Calculated properties

| crystal | symmetry | case | method | remark | result |
|---|---|---|---|---|---|
| Pt | Fm3̄m | interstitial He atom at a coherent twin interface on the (111) plane | r²SCAN | not checked against measurements | segregation energy (on the lowest site in the fault, negative if bound) -0.630 eV |
| pristine Al(111) after an uptake of 3.6 Cl atoms nm⁻² | - | recoil ejection of AlCl from the surface, kick along the outward normal to the group fragment of 1 Al and 1 Cl as a whole, which has 2 Al-Al and 2 Al-Cl bonds to the surface and whose Al lies 1.65 Å below the highest atom, 0.83 nm² cell at 0 K | r²SCAN | this method missed its lab check on differences between elements' cohesive energies | frozen-atom removal energy (to take neutral fragment of 1 Al and 1 Cl far away with every atom frozen) 2.96 eV |
| surface step SiH₄* + Br* → SiH₃* + HBr* on the Si-terminated NbSi₂(101̄2) surface carrying 6.5 preadsorbed Br per nm² | - | surface cell area 1.53 nm² | optB88-vdW//rev-vdW-DF2 | the same calculation in rev-vdW-DF2 missed its lab check on clean surfaces' barriers; the barrier may be too high, as the path starts above the reactants' lowest state; the surface itself rearranges; the layer rearranges into a higher form than its reference, and a lower one may exist; it binds differently on the clean surface; the clean surface's value is doubtful | energy of the transition state less that on the clean surface, both relative to the gas 1.60 eV |
| α-quartz SiO2 | P3221 | Te on O's site, charge +1, spin 1/2, about C1 symmetry, nucleus: O with 2 Si at 1.62 to 1.63 Å, 3.12 Å from the atom with the most spin | r²SCAN on HSE06 geometries | - | quadrupole coupling eQVzz/h of ¹⁷O -5.14 MHz; net spin on the atom (in its Voronoi cell) 0.050 electrons |
| gas-phase oxidative addition Ru(Me-amd)2(CO) + CH4 → RuH(Me-amd)2(CH3)(CO) | - | Me-amd: N,N'-dimethylacetamidinate | transition-state theory with Eckart tunneling on ωB97M-V//ωB97X-D3(BJ) | this method missed its lab check on rates; one step's saddle wasn't found in DFT; may be far slower at low pressure | log10 of the rate constant in cm³ molecule⁻¹ s⁻¹ (100 °C, high-pressure limit) -31.2; log10 of the rate constant in cm³ molecule⁻¹ s⁻¹ (200 °C, high-pressure limit) -27.4; log10 of the rate constant in cm³ molecule⁻¹ s⁻¹ (300 °C, high-pressure limit) -24.9; log10 of the rate constant in cm³ molecule⁻¹ s⁻¹ (400 °C, high-pressure limit) -23.1 |
| cubic La2O3 | Ia-3 | Zr on La's site, on the 8a site with 6 O neighbours at a mean 2.45 Å | DD-RSH-CAM | this charge state isn't settled | distance from the Zr atom to its nearest neighbour, O (charge +1) 2.16 Å; displacement of the Zr atom from the lattice site (charge +1) 0.00 Å; distance from the Zr atom to its nearest neighbour, O (charge -1) 2.10 Å; displacement of the Zr atom from the lattice site (charge -1) 0.38 Å |
| α-Al₂O₃ with a hydroxylated (0001) facet carrying terminal OH at 5.1 nm⁻² and bridged OH at 5.1 nm⁻² | - | surface O atom (bonded to 2 H and Al; donating an H bond to O; 0.3 Å below the adsorbate-free surface's top heavy atom) beside intact adsorbed MeOH, surface coverage 0.73 nm⁻² | r²SCAN ΔSCF on r²SCAN+rVV10 geometries | a bond of the surface opens | core-level O 1s binding energy (from the vacuum level of the adsorbate-free surface, calibrated to one measured line) 539.77 eV; core-level O 1s binding-energy shift (relative to the substrate's own line) 3.25 eV; initial-state part of the O 1s shift (relative to the substrate's own line) 2.12 eV; final-state (screening) part of the O 1s shift (relative to the substrate's own line) 1.13 eV |
| HBr on GaN(0001) where there are three F to every four outermost Ga atoms | - | coverage 0.95 per nm², reacted: split into Br (on Ga) and H (on F), 1 Br-H bond opened | RPBE-D3//r²SCAN+rVV10 | not checked against measurements; the slab has an unscreened polarization field | reactive adsorption energy from the gas (negative if exothermic) -1.48 eV |
| indium zinc oxide (amorphous, 1 In per 5 Zn) | - | Zn atom (bonded to 4 O at 1.90 to 2.11 Å), quenched, defect-free, sample ID 3 | r²SCAN with semicore states | such values missed their lab check; a learned potential made the glass | quadrupole coupling C_Q of ⁶⁷Zn -26.5 MHz |
| In4AsP3 | P-43m | Bi on P's site, an ordered alloy, with the pure elements as reservoirs | r²SCAN+rVV10 with HSE06 band edges | not checked against measurements | formation energy with Fermi level in mid gap 1.11 eV; most stable charge with Fermi level in mid gap 0.00 e |
| interstitial H in amorphous In-Si oxide (In:Si = 14:1) | - | - | DD-PBE0 | a learned potential made the glass; not checked against measurements | standard deviation over samples of the transition level (+1/-1, between each charge's most stable site, counting only the hydride at -1) 0.16 eV |
| initially bare c-TaN(100), with 5.2 N per nm² each exchanged for 3 Cl | - | reaction N(surface) + 3 HCl(g) → 3 Cl(surface) + NH3(g), 0.77 nm² surface cell | RPBE//r²SCAN+rVV10 | not checked against measurements; a rebuilt layer, which a real surface needn't reach; r2SCAN+rVV10's magnetism here may be an artefact; the slab may be too thin; the starting surface has a lower form | mean reaction energy (from zero up to this coverage) -2.40 eV; mean reaction energy (from 2.6 per nm² up to this coverage) -1.63 eV |
| Cl loss from SiH₂Cl₂* to give SiH₂Cl* and Cl* on the Si-terminated (110) facet of Mo₃Si already carrying 14.8 F adatoms per nm² | - | surface cell area 1.35 nm² | harmonic transition-state theory on r²SCAN+rVV10//rev-vdW-DF2 | the same calculation in rev-vdW-DF2 missed its lab check on clean surfaces' barriers; the surface itself rearranges; the layer rearranges into a lower form than its reference; it may split as it lands; the layer has a lower arrangement that the search missed; counts from the reactant's rearranged layer; the top may be too high, as its layer is in a higher form than the reactant's; may include a further rebuilding of the surface | log10 of the forward rate constant in s⁻¹ (200 °C) -12.0; log10 of the forward rate constant in s⁻¹ (300 °C) -7.8; log10 of the forward rate constant in s⁻¹ (400 °C) -4.9 |
| shorted metal-ferroelectric-metal structure of Pca2_1 Hf₀.₅Zr₀.₅O₂(001) with Ta-terminated TaN(111) as top and bottom electrodes | - | thickness 8 cation planes, ordered alloy, NaCl-type TaN strained to the film, abrupt single-domain model, cubic fluorite as the polarization reference, top interface with 1/2 additional N per outermost cation, polarization up (toward the top) | LDA on r²SCAN+rVV10 geometries | not checked against measurements; an electrode reconstructed; the film became distorted at an interface; an electrode reconstructed in the reference capacitor | shift of the top interface's electron barrier from the stoichiometric interface's -0.84 eV |
| Ge | - | Re(Ge) center, ground-state configuration in each charge state | HSE06 | - | transition level above valence band (0/-1) 0.12 eV; pressure coefficient of the transition level's height above the valence band (0/-1) -3 meV/GPa; pressure coefficient of the transition level's depth below the conduction band (0/-1) 54 meV/GPa |
| first transition state in the aqueous cleavage of the Si-Si bond of Si(OH)3-SiH2BH3⁻ (a cluster model of boron-doped silicon) by OH⁻ | - | 3 further explicit waters, etchant at 1 mol/L, associative path; at this point: Si-O forms | B3LYP-D4/C-PCM | continuum solvation is poor at so high a charge | Si-Si distance (bond to the leaving group) 2.343 Å; magnitude of the imaginary frequency 157 cm-1; Si-O distance (forming bond) 2.368 Å; angle between the forming bond and the bond to the leaving group 84 degrees |
| the reaction RhCl2* → RhCl* + Cl* on Al/Rh-terminated RhAl(110) precovered with 4.9 I per nm² | - | 1.01 nm² cell | optB88-vdW//rev-vdW-DF2 | this method puts whole depositions too far uphill | reaction energy (each species adsorbed separately) -0.48 eV |
| bare Rh(111) | - | surface Rh atom (bonded to 9 Rh, and to Ti of the adsorbate; level with the adsorbate-free surface's top heavy atom) beside intact adsorbed Ti(OMe)4, coverage 1.01 per nm² | PBEsol ΔSCF on r²SCAN+rVV10 geometries | its lab check passed, but had no case like this | core-level Rh 3d5/2 binding energy (from the Fermi level, calibrated to one measured line) 306.93 eV; core-level Rh 3d5/2 binding-energy shift (relative to the substrate's own line) -0.29 eV |
| bare Si₀.₂₅Ge₀.₇₅(001)-2×1 | - | gain peak (mostly the Si-H stretch of SiH bonded to two Ge and Si) in the infrared difference spectrum (after less before, reacting groups only, field normal to the surface, 20 cm-1 line width) of the step PH3(g) → PH2* + H* (at the two atoms of one dimer (bare Si and bare Si)), cell area 2.5 nm² | r²SCAN+rVV10 | not checked against measurements; the product may have lower forms | infrared intensity gained (per cell, as that of one line of the same height) 13 km/mol |
| La_i in amorphous MoN | - | starting positions at the largest voids, after relaxation, mean over sites | PBEsol on r²SCAN geometries | not checked against measurements; a learned potential made the glass; an estimate, as the glass settled further at some sites | solution energy (against bulk La) -2.27 eV |
| gas-phase reaction Ir(C5Me5)(chd) → Ir(chd) + C5Me5 | - | chd: 1,3-cyclohexadiene | a collision-limit estimate on ωB97M-V//PBE0-D3(BJ) | not checked against measurements | log10 of an upper bound on the high-pressure rate constant in s⁻¹ (200 °C) -37.6; log10 of an upper bound on the high-pressure rate constant in s⁻¹ (300 °C) -27.4; log10 of an upper bound on the high-pressure rate constant in s⁻¹ (400 °C) -20.2 |
| clean (110) facet of GaAs | - | etch step (*AsH)(*F)GaF2 → the surface without it + GaF3(g) (GaF3 leaving; once the site has reacted with 3 HF), 1.35 nm² surface cell | rev-vdW-DF2//r²SCAN+rVV10 | not checked against measurements; it's only for a move to another site | reaction energy (to the adsorbed products, before desorption) 0.02 eV |
| F replacing one S atom in isolated 1L puckered SnS | - | - | rev-vdW-DF2 | a carrier spreads over the cell; its spin or shape changed in this method; a lower bound, as the guest's own compounds aren't counted; not checked against measurements | formation energy when neutral (Sn-rich, with F from F2 gas) -2.31 eV; formation energy when neutral (S-rich, with F from F2 gas) -1.48 eV |
| 2H-MoS₂:P (P63/mmc, [P] = 5.8×10²⁰ cm⁻³, 1.56% of S sites) | - | layered crystal in bulk form, neutral dopant superlattice, r2SCAN+rVV10 cell parameters of the undoped host, SOC excluded | HSE06 on r²SCAN+rVV10 geometries | not checked against measurements | Fermi level below the valence band edge (undoped host with as many holes in jellium) 0.356 eV |
| AlTa₂C | P6₃/mmc | bound B–vacancy pair, with the vacancy on the C site,, B uptake from B₂H₆ with H₂ evolution, at a site bordered by 6 Ta, counting the cost of creating the vacancy by moving one C to its elemental phase | RPBE on rescaled r²SCAN geometries | not checked against measurements | solution energy (without zero-point energy) 0.27 eV; solution energy (with zero-point energy from r2SCAN) -0.02 eV |
| C substituting for Ga near the interface of Al₂O₃ on GaN(0001) | - | 3.3 Å inside GaN from interface 1, Al₂O₃/GaN on the (0001) Ga face | HSE06 | one site in one model; includes a wider rearrangement of the stack; involves a charge at which the stack's own anions bond to each other; an unsure charge correction; this method missed its lab check | transition level above valence band of GaN (+4/+3) 0.56 eV; transition level above valence band of GaN (+3/+1) 1.46 eV |
| protonolysis reaction MoO₂(NH₂)Br(g) + NH₃(g) → MoO₂(NH₂)₂(g) + HBr(g) | - | - | r²SCAN-D4//ωB97X-D3(BJ) | the same calculation in ωB97M-V missed its lab check on transition metals' reaction enthalpies | reaction enthalpy at 298 K 67.6 kJ/mol |
| gallium zinc oxide (amorphous, 1 Ga per 1 Zn) | - | Ga atom (bonded to 4 O; 3.14 Å from the defect) at interstitial H (charge -1; as H on metal; nearest metals Zn at 1.7 Å, Zn at 1.8 Å, Ga at 3.0 Å, Ga at 3.1 Å and Ga at 3.1 Å) | r²SCAN | such values missed their lab check; a learned potential made the glass; usually not the lowest form at this charge; the sign means little, as η is near 1 | quadrupole coupling C_Q of ⁷¹Ga -18.8 MHz; field-gradient asymmetry η 0.91 |
| gas-phase silylation Sc(Me-amd)Cp2 + SiH4 → Sc(SiH3)Cp2 + HMe-amd | - | HMe-amd: N,N'-dimethylacetamidine, Me-amd: N,N'-dimethylacetamidinate | transition-state theory with Eckart tunneling on r²SCAN-D4//ωB97X-D3(BJ) | not checked against measurements | log10 of the rate constant in cm³ molecule⁻¹ s⁻¹ (100 °C, high-pressure limit) -32.6; log10 of the rate constant in cm³ molecule⁻¹ s⁻¹ (200 °C, high-pressure limit) -27.1; log10 of the rate constant in cm³ molecule⁻¹ s⁻¹ (300 °C, high-pressure limit) -24.2; log10 of the rate constant in cm³ molecule⁻¹ s⁻¹ (400 °C, high-pressure limit) -22.5 |
| reaction Ni(acac)* → Ni* + acac* on Al-terminated NiAl(100) | - | acac: acetylacetonate | harmonic transition-state theory on rev-vdW-DF2 | this method missed its lab check on barriers; the saddle is mainly another motion than the bond's breaking | log10 of the forward rate constant in s⁻¹ (200 °C) 10.3; log10 of the forward rate constant in s⁻¹ (300 °C) 10.7; log10 of the forward rate constant in s⁻¹ (400 °C) 11.0; log10 of the backward rate constant in s⁻¹ (300 °C, per site at unit coverages) 7.6 |
| amorphous In-Zn oxide (In:Zn = 1:1) | - | Zn atom (bonded to 4 O at 1.87 to 2.11 Å), defect-free, quenched sample 7 | LAK on r²SCAN geometries | such values missed their lab check; a learned potential made the glass | quadrupole coupling C_Q of ⁶⁷Zn 36.7 MHz |
| amorphous phase of In-Ga-Zn-O with 1:3:6 cation stoichiometry | - | Zn atom (bonded to 3 O; to 4 O without the defect; 1.72 Å from the defect) at an O vacancy with one H 2.9 Å away (charge -1; as H on metal; the missing O was bonded to 1 Ga and 3 Zn; the metals nearest to the vacant site are Zn at 1.7 Å, Ga at 1.7 Å, Zn at 1.7 Å, Zn at 2.6 Å and Zn at 2.9 Å) | r²SCAN | not checked against measurements; a learned potential made the glass; metals trap two of the electrons, and in HSE06 such forms are almost never as stable as charge +1; without the cell's charged background, about 0.2 eV higher per unit of positive charge; with the core hole its sign may differ | initial-state Zn 1s binding-energy shift (relative to its element's mean in the defect-free film) 0.84 eV; initial-state Zn 1s binding-energy shift (relative to the same atom without the defect) 0.74 eV |